Formula & Space group & System & Functional & Remark & Result & expt. \\
\hline
trigonal Al$_{5}$GaAs$_{3}$Sb$_{3}$ & P3m1 & - & DFT (r2SCAN) & - & unit-cell parameter a 8.387 Å; unit-cell parameter c 20.57 Å & - \\
SbSeCl & - & two-dimensional structure & DFT (r2SCAN) & - & unit-cell parameter a 4.006 Å; height difference Δz between the highest and lowest atoms 3.237 Å & - \\
CoNi3GeSi3 & Pmm2 & Ag substituting for Ni (10-fold site), 1 in 12 & DFT (r2SCAN) & - & unit-cell parameter a 3.227 Å; lattice parameter b 6.254 Å; unit-cell parameter c 4.727 Å; mean distance between the dopant and its 10 nearest neighbours 2.573 Å; ΔV/V (per-atom volumes) 2.553 % & - \\
hexagonal triiron aluminide (Fe$_{3}$Al) & P6$_{3}$/mmc & - & DFT (r2SCAN) & - & unit-cell parameter a 5.169 Å; unit-cell parameter c 4.229 Å; density 6.600 g/cm^3; avg. NN distance r$_{NN}$ 2.496 Å; shortest nearest-neighbor distance 2.467 Å & Fe3Al (Fm-3m): density = 6.7 g/cm³ \\
CrB-type nickel monoboride & - & As incorporated on the Ni sublattice (As$_{\mathrm{Ni}}$), 1-in-12 replacement & DFT (r2SCAN) & - & unit-cell parameter a 3.032 Å; lattice parameter b 7.272 Å; unit-cell parameter c 3.005 Å; mean distance between the dopant and its 7 nearest neighbours 2.227 Å; ΔV/V (per-atom volumes) 4.881 % & - \\
cubic RuMgCaH$_{6}$ & F$\bar{4}$3m & - & hybrid DFT (HSE06) & - & unit-cell parameter a 6.892 Å & - \\
BaMg2S3 & Immm & Te substituting for S (6-fold site), 1 in 27 & hybrid DFT (HSE06) & - & unit-cell parameter a 4.106 Å; lattice parameter b 5.226 Å; unit-cell parameter c 13.07 Å; mean distance between the dopant and its 2 nearest neighbours 2.710 Å; ΔV/V (per-atom volumes) 1.504 % & - \\
LiNbO3-type ULiO$_{3}$ & - & Na incorporated on the Li sublattice (Na$_{\mathrm{Li}}$), 1-in-8 replacement & DFT (PBEsol) & - & unit-cell parameter a 5.459 Å; unit-cell parameter c 14.91 Å; mean distance between the dopant and its 3 nearest neighbours 2.204 Å; ΔV/V (per-atom volumes) 1.945 % & - \\
TaPt6Al & P4/mmm & - & DFT (r2SCAN) & - & unit-cell parameter a 3.942 Å; unit-cell parameter c 7.832 Å & - \\
cubic Al$_{12}$W & Im$\bar{3}$ & Zr incorporated on the Al sublattice (Zr$_{\mathrm{Al}}$), 1-in-24 replacement & DFT (r2SCAN) & - & unit-cell parameter a 7.586 Å; mean distance between the dopant and its 11 nearest neighbours 2.890 Å; ΔV/V (per-atom volumes) 1.881 % & - \\
Cd4STe3 & Pmn21 & - & DFT (r2SCAN) & - & unit-cell parameter a 9.025 Å; lattice parameter b 7.806 Å; unit-cell parameter c 7.387 Å & - \\
Ge3Si2 & C2/c & - & DFT (r2SCAN) & - & unit-cell parameter a 5.577 Å; lattice parameter b 27.81 Å; unit-cell parameter c 3.944 Å & - \\
CaSnF6 & Fm-3m & In substituting for Sn, 1 in 4 & DFT (r2SCAN) & - & unit-cell parameter a 8.500 Å; mean distance between the dopant and its 6 nearest neighbours 2.057 Å; ΔV/V (per-atom volumes) 1.979 % & - \\
cubic AlAu$_{2}$ & Fm$\bar{3}$m & - & DFT (r2SCAN) & - & unit-cell parameter a 6.041 Å; density 12.68 g/cm^3; avg. NN distance r$_{NN}$ 2.616 Å; shortest nearest-neighbor distance 2.616 Å & - \\
monoclinic ZnPdPt$_{2}$Mg$_{4}$ & C2/m & - & DFT (PBEsol) & - & unit-cell parameter a 7.709 Å; lattice parameter b 4.461 Å; unit-cell parameter c 7.740 Å; density 8.707 g/cm^3; avg. NN distance r$_{NN}$ 2.709 Å; average distance between Zn and its 14 nearest neighbours 2.917 Å & - \\
tetragonal NiBa$_{3}$N$_{2}$O & P4/mmm & P incorporated on the N sublattice (P$_{\mathrm{N}}$), 1-in-8 replacement & DFT (r2SCAN) & - & unit-cell parameter a 4.103 Å; unit-cell parameter c 9.305 Å; d$_{avg}$ (doped site to nearest atom) 2.069 Å; ΔV/V (per-atom volumes) 4.376 % & - \\
orthorhombic Sn$_{3}$Zn$_{5}$Sr$_{2}$ & Cmm2 & Ba incorporated on the Sr sublattice (Ba$_{\mathrm{Sr}}$) (next to 4 Sn and 12 Zn), 1-in-6 replacement & DFT (r2SCAN) & - & unit-cell parameter a 6.365 Å; lattice parameter b 6.375 Å; unit-cell parameter c 11.59 Å; mean distance between the dopant and its 16 nearest neighbours 3.538 Å; ΔV/V (per-atom volumes) 1.190 % & - \\
rhombohedral ordered Sc$_{0.375}$In$_{0.25}$Al$_{0.375}$N & R3m & Zr incorporated on the Sc sublattice (Zr$_{\mathrm{Sc}}$) (site 3 of 3), Zr doping level: 16.7% & DFT (r2SCAN) & - & unit-cell parameter a 3.102 Å; unit-cell parameter c 61.00 Å; mean distance between the dopant and its 6 nearest neighbours 2.254 Å; ΔV/V (per-atom volumes) 0.546 % & - \\
monoclinic V$_{2}$In$_{2}$O$_{7}$ & C2/m & Pb incorporated on the In sublattice (Pb$_{\mathrm{In}}$), Pb doping level: 25% & DFT (PBEsol) & - & unit-cell parameter a 6.448 Å; lattice parameter b 9.287 Å; unit-cell parameter c 5.163 Å; mean distance between the dopant and its 6 nearest neighbours 2.402 Å; ΔV/V (per-atom volumes) 4.008 % & - \\
hexagonal iron germanide & P6/mmm & Be incorporated on the Ge sublattice (Be$_{\mathrm{Ge}}$) (site 2 of 2), 1-in-18 replacement & DFT (PBEsol) & - & unit-cell parameter a 4.883 Å; unit-cell parameter c 3.969 Å; mean distance between the dopant and its 6 nearest neighbours 2.411 Å; ΔV/V (per-atom volumes) -0.742 % & - \\
trigonal In$_{3}$Cu$_{2}$ & P$\bar{3}$m1 & Cd incorporated on the In sublattice (Cd$_{\mathrm{In}}$) (11-fold site), 1-in-18 replacement & DFT (r2SCAN) & - & unit-cell parameter a 4.501 Å; unit-cell parameter c 5.446 Å; mean distance between the dopant and its 11 nearest neighbours 2.962 Å; ΔV/V (per-atom volumes) -0.745 % & - \\
tetragonal ordered YTe$_{0.5}$Se$_{0.5}$ & P4mm & - & DFT (r2SCAN) & - & unit-cell parameter a 4.142 Å; unit-cell parameter c 6.265 Å & - \\
monoclinic Pt$_{2}$CuCa$_{7}$O$_{12}$ & C2 & N incorporated on the O sublattice (N$_{\mathrm{O}}$) (site 3 of 6), 1-in-24 replacement & DFT (r2SCAN) & - & unit-cell parameter a 9.127 Å; lattice parameter b 9.293 Å; unit-cell parameter c 6.524 Å; d$_{avg}$ (doped site to nearest atom) 1.945 Å; ΔV/V (per-atom volumes) 0.176 % & - \\
Ca4N2ClI & R-3m & C substituting for N, 1 in 8 & DFT (r2SCAN) & - & unit-cell parameter a 3.744 Å; unit-cell parameter c 41.65 Å; mean distance between the dopant and its 6 nearest neighbours 2.538 Å; ΔV/V (per-atom volumes) 1.112 % & - \\
ScHfN2 & P4/mmm & V substituting for Hf, 1 in 8 & DFT (r2SCAN) & - & unit-cell parameter a 3.179 Å; unit-cell parameter c 4.479 Å; mean distance between the dopant and its 6 nearest neighbours 2.258 Å; ΔV/V (per-atom volumes) -0.911 % & - \\
tetragonal Ir$_{2}$CaGe$_{2}$ & I4/mmm & Pt incorporated on the Ir sublattice (Pt$_{\mathrm{Ir}}$), 1-in-10 replacement & DFT (r2SCAN) & - & unit-cell parameter a 4.151 Å; unit-cell parameter c 10.42 Å; mean distance between the dopant and its 4 nearest neighbours 2.502 Å; ΔV/V (per-atom volumes) 0.180 % & - \\
Sr2PbO4-type cadmium orthostannate & - & Ag incorporated on the Cd sublattice (Ag$_{\mathrm{Cd}}$), 1-in-8 replacement & DFT (r2SCAN) & - & unit-cell parameter a 5.594 Å; lattice parameter b 9.969 Å; unit-cell parameter c 3.188 Å; mean distance between the dopant and its 6 nearest neighbours 2.380 Å; ΔV/V (per-atom volumes) 0.104 % & - \\
tetragonal Al$_{5}$Co$_{4}$Ti & P4/mmm & Ga incorporated on the Co sublattice (Ga$_{\mathrm{Co}}$) (site 2 of 2), 1-in-16 replacement & DFT (r2SCAN) & - & unit-cell parameter a 2.821 Å; mean distance between the dopant and its 8 nearest neighbours 2.553 Å; ΔV/V (per-atom volumes) 1.497 % & - \\
tetragonal AgZnCuY$_{3}$ & I4/mmm & - & DFT (r2SCAN) & doubtful: the k-mesh, or the interpolation on it, may be too coarse & unit-cell parameter a 5.019 Å; unit-cell parameter c 21.38 Å & - \\
orthorhombic Bi$_{2}$Ca$_{2}$O$_{7}$ & Imma & As incorporated on the Bi sublattice (As$_{\mathrm{Bi}}$) (site 1 of 2), 1-in-8 replacement & DFT (r2SCAN) & - & unit-cell parameter a 7.564 Å; lattice parameter b 10.51 Å; unit-cell parameter c 7.598 Å; mean distance between the dopant and its 6 nearest neighbours 1.859 Å; ΔV/V (per-atom volumes) -2.843 % & - \\
tetragonal Zn$_{4}$Pd$_{5}$Zr & P4/mmm & Al incorporated on the Zn sublattice (Al$_{\mathrm{Zn}}$) (site 2 of 2), 1-in-16 replacement & DFT (r2SCAN) & - & unit-cell parameter a 3.033 Å; unit-cell parameter c 16.05 Å; mean distance between the dopant and its 8 nearest neighbours 2.600 Å; ΔV/V (per-atom volumes) 0.098 % & - \\
monoclinic AlGaMgO$_{4}$ & C2/m & - & DFT (r2SCAN) & - & unit-cell parameter a 9.341 Å; lattice parameter b 2.825 Å; unit-cell parameter c 9.498 Å & - \\